{"compound": "gold(III) bromide (AuBr3)", "space_group": "P2_1/c", "system": "fixed AuCl3 cell", "method": "evGW0@r²SCAN", "calculated energy gap [eV]": 1.54}
{"compound": "CCl3F3Ge", "space_group": "C2/m", "method": "HSEsol", "calculated energy gap [eV]": 6.34}
{"compound": "Sc4ZrCd5", "space_group": "P4/mmm", "system": "fixed Sc4ZrZn5 cell", "method": "HSE12s", "calculated energy gap [eV]": 0.00}
{"compound": "LaNi2S4", "space_group": "I4_1/a", "method": "HSE06", "calculated energy gap [eV]": 0.00}